NaLuO2 (R-3m) by G0W0 from r2SCAN (with r2SCAN's spin-orbit coupling added) => calculated direct QP gap (G₀W₀+SOC) 6.29 eV, calculated E_g,dir − E_g (G0W0+SOC) 0.00 eV
Rb2LiTaO4 (I-4) by G0W0 from r2SCAN (with r2SCAN's spin-orbit coupling added) => calculated direct QP gap (G₀W₀+SOC) 6.78 eV, calculated E_g,dir − E_g (G0W0+SOC) 0.00 eV
LuMg2TaN4 (P2/c) by G0W0 from r2SCAN (with r2SCAN's spin-orbit coupling added) => calculated direct QP gap (G₀W₀+SOC) 1.79 eV, calculated E_g,dir − E_g (G0W0+SOC) 0.00 eV
barium metatantalate (P4/mmm) by G0W0 from r2SCAN (with r2SCAN's spin-orbit coupling added) => calculated direct QP gap (G₀W₀+SOC) 4.20 eV, calculated E_g,dir − E_g (G0W0+SOC) 0.35 eV
Bi2Si2O7 (P-1) by G0W0 from r2SCAN (with r2SCAN's spin-orbit coupling added) => calculated direct QP gap (G₀W₀+SOC) 5.21 eV, calculated E_g,dir − E_g (G0W0+SOC) 0.06 eV
BaHfSe3 (Pnma) by G0W0 from r2SCAN (with r2SCAN's spin-orbit coupling added) => calculated direct QP gap (G₀W₀+SOC) 1.37 eV, calculated E_g,dir − E_g (G0W0+SOC) 0.00 eV
Cs2TlAlF6 (Fm-3m) by G0W0 from r2SCAN (with r2SCAN's spin-orbit coupling added) => calculated direct QP gap (G₀W₀+SOC) 8.63 eV, calculated E_g,dir − E_g (G0W0+SOC) 0.39 eV
caesium periodate (I41/a) by G0W0 from r2SCAN (with r2SCAN's spin-orbit coupling added) => calculated direct QP gap (G₀W₀+SOC) 6.29 eV, calculated E_g,dir − E_g (G0W0+SOC) 0.02 eV
Ra3As2S8 (C2/c) by G0W0 from r2SCAN (with r2SCAN's spin-orbit coupling added) => calculated direct QP gap (G₀W₀+SOC) 3.15 eV, calculated E_g,dir − E_g (G0W0+SOC) 0.00 eV
α-Hg3S2Cl2 (I213) by G0W0 from r2SCAN (with r2SCAN's spin-orbit coupling added) => calculated direct QP gap (G₀W₀+SOC) 3.60 eV, calculated E_g,dir − E_g (G0W0+SOC) 0.02 eV
CaBiO2Cl (Cmcm) by G0W0 from r2SCAN (with r2SCAN's spin-orbit coupling added) => calculated direct QP gap (G₀W₀+SOC) 5.17 eV, calculated E_g,dir − E_g (G0W0+SOC) 0.05 eV
AuScO2 (R-3m) by G0W0 from r2SCAN (with r2SCAN's spin-orbit coupling added) => calculated direct QP gap (G₀W₀+SOC) 3.15 eV, calculated E_g,dir − E_g (G0W0+SOC) 0.00 eV
palladium chloride (C2/m) by G0W0 from r2SCAN (with r2SCAN's spin-orbit coupling added) => calculated direct QP gap (G₀W₀+SOC) 2.97 eV, calculated E_g,dir − E_g (G0W0+SOC) 0.48 eV
SbTeI (P63mc) by G0W0 from r2SCAN (with r2SCAN's spin-orbit coupling added) => calculated direct QP gap (G₀W₀+SOC) 0.88 eV, calculated E_g,dir − E_g (G0W0+SOC) 0.02 eV
Rb4CaCl6 (R-3c) by G0W0 from r2SCAN (with r2SCAN's spin-orbit coupling added) => calculated direct QP gap (G₀W₀+SOC) 8.26 eV, calculated E_g,dir − E_g (G0W0+SOC) 0.00 eV
Rb3Hg2F7 (I4/mmm) by G0W0 from r2SCAN (with r2SCAN's spin-orbit coupling added) => calculated direct QP gap (G₀W₀+SOC) 5.71 eV, calculated E_g,dir − E_g (G0W0+SOC) 1.69 eV